Simulation summary

With r2SCAN meta-GGA, we obtain for Sm2Pd2Pb [P4/mbm] a shear modulus of 30.4 GPa, a Young's modulus of 81.7 GPa, a Poisson ratio of 0.34, a density of 10.3 g/cm³, a hydrostatic bulk modulus of 86.7 GPa and a universal anisotropy index of 0.16.
Calculations on Rh2VSn [I4/mmm] with r2SCAN meta-GGA yield a shear modulus of 82.4 GPa, a Young's modulus of 216 GPa, a Poisson ratio of 0.31, a density of 10.2 g/cm³, a hydrostatic bulk modulus of 189 GPa and a universal anisotropy index of 1.2.
With r2SCAN meta-GGA, we obtain for Ni₄La₂AsP₃ [P4̄m2] a shear modulus of 71.7 GPa, a Young's modulus of 183 GPa, a Poisson ratio of 0.28, a density of 7.15 g/cm³, a hydrostatic bulk modulus of 136 GPa and a universal anisotropy index of 0.28.
Calculations on Ti7W6O30 [P1] with r²SCAN+U yield a shear modulus of 63.6 GPa, a Young's modulus of 155 GPa, a Poisson ratio of 0.22, a density of 6.03 g/cm³, a hydrostatic bulk modulus of 91.7 GPa and a universal anisotropy index of 0.18.